Computed values

Task: estimate the transition-state theory on r²SCAN+rVV10 result for the etch step *HfF4 + HCl(g) → *HfF4-Cl + H (on 1 O) (HCl splitting its H-Cl bond) on fluorinated m-HfO₂(1̄11), F areal density 18.3 × 10¹⁴ cm⁻² (at a site where one Hf atom starts bonded to O at 1.96, O at 1.98, O at 2.22, F at 2.01, F at 2.05, F at 2.14, F at 2.34 Å, 1.31 nm² cell) (remark: not checked against measurements; the surface is metastable, as it has a lower form).
Answer: log10 of the reaction rate per free site (s⁻¹) from the gas at 1 Torr and 25 °C -9.7, log10 of the reaction rate per free site (s⁻¹) from the gas at 1 Torr and 250 °C -4.6, log10 of the reaction rate per free site (s⁻¹) from the gas at 1 Torr and 600 °C -1.8, common logarithm of the elementary-step rate constant in s⁻¹ at 25 °C, referenced to the adsorbed state -5.7, common logarithm of the elementary-step rate constant in s⁻¹ at 250 °C, referenced to the adsorbed state 1.9 and common logarithm of the elementary-step rate constant in s⁻¹ at 600 °C, referenced to the adsorbed state 5.9

Q: What does transition-state theory on HSE06-D3(BJ)//r²SCAN+rVV10 give for the reaction SiH3Cl(g) → SiH3* + Cl* (dissociative adsorption) at two neighbouring atoms of a step's edge (bare Si and bare Si) on Si(001)-(2×1):H surface with SB steps of the nonrebonded type, bare only at the reaction site (4.73 nm² cell) (remark: r2SCAN+rVV10 missed its lab check on barriers; a spin crossing wasn't calculated)?
A: The log10 of the reaction rate per free site in s⁻¹ from the gas at 1 Torr and 400 °C is 2.6, the log10 of the reaction rate per free site in s⁻¹ from the gas at 1 Torr and 600 °C is 2.4, the log10 of the reaction rate per free site in s⁻¹ from the gas at 1 Torr and 800 °C is 2.4, the log10 of the reaction rate per free site in s⁻¹ from the gas at 1 Torr and 1000 °C is 2.4, the log k (base 10, s⁻¹) referenced to the adsorbed state, T = 400 °C is 9.8 and the log k (base 10, s⁻¹) referenced to the adsorbed state, T = 600 °C is 10.2.

Q: What does transition-state theory on rev-vdW-DF2//r²SCAN+rVV10 give for the reaction PH3(g) → PH2* + H* (dissociative adsorption) at the two atoms of one dimer (bare Ge and bare Ge) on otherwise H-covered Si(001)-2×1 (2.36 nm² cell) (remark: r2SCAN+rVV10 missed its lab check on barriers)?
A: The log10 of the reaction rate per free site in s⁻¹ from the gas at 1 Torr and 400 °C is 2.5, the log10 of the reaction rate per free site in s⁻¹ from the gas at 1 Torr and 600 °C is 2.5, the log10 of the reaction rate per free site in s⁻¹ from the gas at 1 Torr and 800 °C is 2.6, the log10 of the reaction rate per free site in s⁻¹ from the gas at 1 Torr and 1000 °C is 2.6, the log k (base 10, s⁻¹) referenced to the adsorbed state, T = 400 °C is 6.9 and the log k (base 10, s⁻¹) referenced to the adsorbed state, T = 600 °C is 8.2.

Q: What does transition-state theory on r²SCAN+rVV10 give for the etch step (*O)SiF3 + HF(g) → *OH + SiF4(g) (HF breaking the last Si-O back bond, with a neighbouring group of the surface as the proton's relay; once the site has reacted with 2 HF) on amorphous SiO2 with 1.4 free OH per nm² (at the Si that starts bonded to F at 1.56, F at 1.57, F at 1.58 and O at 1.59 Å, whose 1.59 Å bond breaks, 1.45 nm² cell) (remark: this method missed its lab check on barriers; a lower path may exist; one patch of a glass that a learned potential made; one site of one small amorphous model; the surface is metastable, as it has a lower form)?
A: The log10 of the reaction rate per free site in s⁻¹ from the gas phase at 1 Torr and 25 °C is -21.3, the log10 of the reaction rate per free site in s⁻¹ from the gas phase at 1 Torr and 250 °C is -11.2, the log10 of the reaction rate per free site in s⁻¹ from the gas phase at 1 Torr and 600 °C is -5.8, the decadic logarithm of the barrier-crossing rate constant in s⁻¹ from the adsorbed state at 25 °C is -18.9, the decadic logarithm of the barrier-crossing rate constant in s⁻¹ from the adsorbed state at 250 °C is -5.7 and the decadic logarithm of the barrier-crossing rate constant in s⁻¹ from the adsorbed state at 600 °C is 1.4.

Task: estimate the transition-state theory on RPBE//r²SCAN+rVV10 result for the reaction NH3(g) + H* → NH2* + H2(g) (exchange with a surface group; the two bonds swap partners) at a surface C atom on H-covered 4H-SiC(000-1) (0.98 nm² cell) (remark: not checked against measurements).
Answer: log10 of the reaction rate per free site in s⁻¹ from the gas at 1 Torr and 1100 °C -8.9, log10 of the reaction rate per free site in s⁻¹ from the gas at 1 Torr and 1350 °C -6.2 and log10 of the reaction rate per free site in s⁻¹ from the gas at 1 Torr and 1600 °C -4.3

Q: What does transition-state theory on rev-vdW-DF2//r²SCAN+rVV10 give for the ligand transfer O* + SO2Cl2 → O-SO2Cl* + Cl*, which hands Cl to a top Ga atom (originally bonded to 3 O) on Ga₂O₃(010) (β phase, bare surface) (1.37 nm² cell) (remark: not checked against measurements; the surface is metastable, as it has a lower form)?
A: The log10 of the reaction rate per free site (s⁻¹) from the gas at 1 Torr and 150 °C is 4.5, the log10 of the reaction rate per free site (s⁻¹) from the gas at 1 Torr and 250 °C is 3.6, the log10 of the reaction rate per free site (s⁻¹) from the gas at 1 Torr and 350 °C is 3.1, the common logarithm of the elementary-step rate constant in s⁻¹ at 150 °C, referenced to the adsorbed state is 8.2, the common logarithm of the elementary-step rate constant in s⁻¹ at 250 °C, referenced to the adsorbed state is 8.9 and the common logarithm of the elementary-step rate constant in s⁻¹ at 350 °C, referenced to the adsorbed state is 9.4.

Q: What does transition-state theory on RPBE//r²SCAN+rVV10 give for the reaction Ge2H6(g) → Ge2H5* + H* (dissociative adsorption) at two bonded surface atoms (bare Ge and bare Ge) on otherwise H-covered Ge(110) (1.36 nm² cell) (remark: r2SCAN+rVV10 missed its lab check on barriers)?
A: The log10 of the reaction rate per free site in s⁻¹ from the gas at 1 Torr and 300 °C is -7.6, the log10 of the reaction rate per free site in s⁻¹ from the gas at 1 Torr and 400 °C is -6.2 and the log10 of the reaction rate per free site in s⁻¹ from the gas at 1 Torr and 500 °C is -5.2.

Q: What does transition-state theory on rev-vdW-DF2//r²SCAN+rVV10 give for the etch step (*N)2(*NH)SiH + H2O(g) → (*N)2(*NH)Si(OH) + H2(g) (H2O replacing H) on β-Si3N4(0001) with 6.0 NH2 and 6.0 NH per nm² (1.50 nm² cell) (remark: r2SCAN+rVV10 missed its lab check on barriers)?
A: The log10 of the reaction rate per free site in s⁻¹ from the gas phase at 1 Torr and 25 °C is -22.3, the log10 of the reaction rate per free site in s⁻¹ from the gas phase at 1 Torr and 250 °C is -11.8, the log10 of the reaction rate per free site in s⁻¹ from the gas phase at 1 Torr and 600 °C is -6.0, the decadic logarithm of the barrier-crossing rate constant in s⁻¹ from the adsorbed state at 25 °C is -19.6, the decadic logarithm of the barrier-crossing rate constant in s⁻¹ from the adsorbed state at 250 °C is -5.6 and the decadic logarithm of the barrier-crossing rate constant in s⁻¹ from the adsorbed state at 600 °C is 1.8.

Task: estimate the transition-state theory on HSE06-D3(BJ)//r²SCAN+rVV10 result for the reaction SiH4(g) → SiH3* + H* (dissociative adsorption; SiH3 goes to the As atom and H to the Si atom) at the two atoms of one dimer (bare Si and bare As) on bare silicon (001) wafer surface, 2×1 reconstructed (2.36 nm² cell) (remark: r2SCAN+rVV10 missed its lab check on barriers; its electronic state is in doubt).
Answer: log10 of the reaction rate per free site in s⁻¹ from the gas at 1 Torr and 400 °C 0.8, log10 of the reaction rate per free site in s⁻¹ from the gas at 1 Torr and 600 °C 1.4, log10 of the reaction rate per free site in s⁻¹ from the gas at 1 Torr and 800 °C 1.8 and log10 of the reaction rate per free site in s⁻¹ from the gas at 1 Torr and 1000 °C 2.1